{"formula": "monoclinic SnGeSi4", "sg": "Cm, No. 8", "xc": "r2SCAN+rVV10", "directional harmonic mean hole mass ⟨1/mh*⟩⁻¹ [m0]": 0.170}
{"formula": "cubic HfRhP", "sg": "F-43m, No. 216", "xc": "mTASK", "directional harmonic mean hole mass ⟨1/mh*⟩⁻¹ [m0]": 0.264}
{"formula": "triclinic Sn2Ge2Te7Se", "sg": "P1, No. 1", "xc": "HISS", "remark": "doubtful: it relaxed to a cell whose proportions differ from the given one's by over 8%", "directional harmonic mean hole mass ⟨1/mh*⟩⁻¹ [m0]": 0.336, "mixing energy relative to SnGeSe4 and SnGeTe4 in the P-42c structure [meV per atom]": 2.985}
{"formula": "tetragonal Rb2MgSiSe4", "sg": "I-42m, No. 121", "xc": "GGA-PBEsol", "remark": "doubtful", "directional harmonic mean hole mass ⟨1/mh*⟩⁻¹ [m0]": 1.380}
{"formula": "rhombohedral LaAlIn2O6", "sg": "R-3, No. 148", "xc": "r2SCAN+D3(BJ)-ATM", "remark": "doubtful", "directional harmonic mean hole mass ⟨1/mh*⟩⁻¹ [m0]": 1.920}
{"formula": "orthorhombic Hf2SnGeO8", "sg": "Cmm2, No. 35", "xc": "GGA-PBEsol", "directional harmonic mean hole mass ⟨1/mh*⟩⁻¹ [m0]": 1.863, "shear modulus (VRH average) [GPa]": 103.5, "Hill-averaged Young's modulus [GPa]": 267.2, "ν (Hill average)": 0.291, "polycrystalline longitudinal elastic wave velocity vl [km/s]": 6.607}
{"formula": "orthorhombic Rb2NaAgTiSe4", "sg": "C222, No. 21", "xc": "BEEF-vdW", "directional harmonic mean hole mass ⟨1/mh*⟩⁻¹ [m0]": 1.032, "shear modulus (VRH average) [GPa]": 8.01, "Hill-averaged Young's modulus [GPa]": 20.74, "max. Γ phonon freq. (computed cell) [1/cm]": 316.2, "ν (Hill average)": 0.294, "polycrystalline longitudinal elastic wave velocity vl [km/s]": 2.724}
{"formula": "monoclinic GaSc2Al2N5", "sg": "C2, No. 5", "xc": "DFT-LDA", "remark": "doubtful", "directional harmonic mean hole mass ⟨1/mh*⟩⁻¹ [m0]": 2.833}
{"formula": "orthorhombic Mg4SO3", "sg": "Amm2, No. 38", "xc": "r²SCAN", "remark": "doubtful", "directional harmonic mean hole mass ⟨1/mh*⟩⁻¹ [m0]": 0.784}
{"formula": "tetragonal PbSi4C5", "sg": "I-4m2, No. 119", "xc": "GGA-PBEsol", "remark": "doubtful", "directional harmonic mean hole mass ⟨1/mh*⟩⁻¹ [m0]": 0.556}
{"formula": "monoclinic ordered Sr0.5Ba0.5O2", "sg": "C2/m, No. 12", "xc": "r²SCAN", "directional harmonic mean hole mass ⟨1/mh*⟩⁻¹ [m0]": 2.981}
{"formula": "monoclinic Cu2CdGeS3Te", "sg": "Cm, No. 8", "xc": "vdW-DF-C09", "remark": "doubtful: the gap is so narrow that the bands may be inverted", "directional harmonic mean hole mass ⟨1/mh*⟩⁻¹ [m0]": 0.210}
{"formula": "rhombohedral KNaLiSb", "sg": "R3m, No. 160", "xc": "DFT-LDA", "remark": "doubtful: the gap is so narrow that the bands may be inverted", "directional harmonic mean hole mass ⟨1/mh*⟩⁻¹ [m0]": 0.494}
{"formula": "monoclinic Sr2InSbO6", "sg": "C2/m, No. 12", "xc": "r²SCAN", "remark": "doubtful", "directional harmonic mean hole mass ⟨1/mh*⟩⁻¹ [m0]": 1.766}
{"formula": "rhombohedral RbRhSe2", "sg": "R-3m, No. 166", "xc": "r²SCAN", "directional harmonic mean hole mass ⟨1/mh*⟩⁻¹ [m0]": 1.123}
{"formula": "tetragonal In2Ga2AlP5", "sg": "I-4m2, No. 119", "xc": "GGA-PBEsol", "directional harmonic mean hole mass ⟨1/mh*⟩⁻¹ [m0]": 0.211, "shear modulus (VRH average) [GPa]": 41.38, "Hill-averaged Young's modulus [GPa]": 105.3, "elastic stiffness c11 [GPa]": 141.0, "elastic stiffness c12 [GPa]": 32.28}
{"formula": "rhombohedral YGaF6", "sg": "R-3, No. 148", "xc": "GGA-PBEsol", "remark": "doubtful", "directional harmonic mean hole mass ⟨1/mh*⟩⁻¹ [m0]": 4.828}
{"formula": "rhombohedral MgCdZnS3", "sg": "R3m, No. 160", "xc": "GGA-PBEsol", "directional harmonic mean hole mass ⟨1/mh*⟩⁻¹ [m0]": 0.471, "shear modulus (VRH average) [GPa]": 20.44, "Hill-averaged Young's modulus [GPa]": 55.40, "elastic stiffness c11 [GPa]": 91.29, "elastic stiffness c12 [GPa]": 50.27}
{"formula": "monoclinic Cd3Sc3P3SeS2", "sg": "Cm, No. 8", "xc": "GGA-PBEsol", "remark": "doubtful", "directional harmonic mean hole mass ⟨1/mh*⟩⁻¹ [m0]": 1.739}
{"formula": "orthorhombic BeZn3S2Se2", "sg": "Amm2, No. 38", "xc": "DFT-LDA", "directional harmonic mean hole mass ⟨1/mh*⟩⁻¹ [m0]": 0.348}
{"formula": "orthorhombic LiHTe", "sg": "Ama2, No. 40", "xc": "optPBE-vdW", "directional harmonic mean hole mass ⟨1/mh*⟩⁻¹ [m0]": 0.632}
{"formula": "orthorhombic zinc metavanadate (ZnV2O6)", "sg": "Amm2, No. 38", "xc": "WC", "remark": "doubtful", "directional harmonic mean hole mass ⟨1/mh*⟩⁻¹ [m0]": 4.342}
{"formula": "trigonal KIrTe2", "sg": "P-3m1, No. 164", "xc": "HSE", "remark": "doubtful", "directional harmonic mean hole mass ⟨1/mh*⟩⁻¹ [m0]": 0.703}
{"formula": "rhombohedral Cd3ZnSeTe3", "sg": "R3m, No. 160", "xc": "r2SCAN-L", "directional harmonic mean hole mass ⟨1/mh*⟩⁻¹ [m0]": 0.239}
{"formula": "In7AlP8", "sg": "F-43m", "xc": "GGA-PBEsol", "directional harmonic mean hole mass ⟨1/mh*⟩⁻¹ [m0]": 0.162, "shear modulus (VRH average) [GPa]": 33.53, "Hill-averaged Young's modulus [GPa]": 86.57, "elastic stiffness c11 [GPa]": 98.23, "elastic stiffness c12 [GPa]": 54.47}
{"formula": "monoclinic Sr2As2O2Te3", "sg": "C2/m, No. 12", "xc": "r²SCAN", "directional harmonic mean hole mass ⟨1/mh*⟩⁻¹ [m0]": 0.230}
{"formula": "rhombohedral CdIn2SiO6", "sg": "R-3, No. 148", "xc": "GGA-PBEsol", "directional harmonic mean hole mass ⟨1/mh*⟩⁻¹ [m0]": 1.603, "shear modulus (VRH average) [GPa]": 71.63, "Hill-averaged Young's modulus [GPa]": 186.7, "elastic stiffness c11 [GPa]": 311.4, "elastic stiffness c12 [GPa]": 143.7}
{"formula": "orthorhombic InGa2AlSb3As", "sg": "Amm2, No. 38", "xc": "r²SCAN", "remark": "doubtful: the gap is so narrow that the bands may be inverted", "directional harmonic mean hole mass ⟨1/mh*⟩⁻¹ [m0]": 0.076}
{"formula": "K2AcLaTe4", "sg": "P2/m", "xc": "GGA-PBEsol", "directional harmonic mean hole mass ⟨1/mh*⟩⁻¹ [m0]": 0.454, "shear modulus (VRH average) [GPa]": 14.88, "Hill-averaged Young's modulus [GPa]": 37.41, "ν (Hill average)": 0.257, "polycrystalline longitudinal elastic wave velocity vl [km/s]": 2.987}
{"formula": "trigonal FrLi3S2", "sg": "P-3m1, No. 164", "xc": "SCAN+rVV10", "directional harmonic mean hole mass ⟨1/mh*⟩⁻¹ [m0]": 2.554}
{"formula": "monoclinic Na2ThBrCl5", "sg": "Cm, No. 8", "xc": "HSE06+D3(BJ)", "remark": "doubtful", "directional harmonic mean hole mass ⟨1/mh*⟩⁻¹ [m0]": 2.076}
{"formula": "rhombohedral SrCd2As2O8", "sg": "R-3, No. 148", "xc": "GGA-PBEsol", "remark": "doubtful", "directional harmonic mean hole mass ⟨1/mh*⟩⁻¹ [m0]": 3.615}